interstitial-site C at the 70° asymmetric boundary joining (10 -6 -4 1) and (8 -6 -2 -9) grain surfaces in Ru (hcp), MLIP stability rank 29/94 (rank 1 most stable), solute coverage 0.99 atoms/nm² by LAK + Landauer transport (remark: the same calculation in r2SCAN missed its lab check on pure metals' clean boundaries) => change in specific resistance relative to the clean grain boundary 0.098 fΩ m², AR 0.863 fΩ m², 1 − T̄ for electrons incident from the (10 -6 -4 1) grain (T̄ = mean transmission probability) 55.0 %, 1 − T̄ for electrons incident from the (8 -6 -2 -9) grain (T̄ = mean transmission probability) 60.4 %, areal Landauer conductance 0.6684 ×10¹⁵ S/m²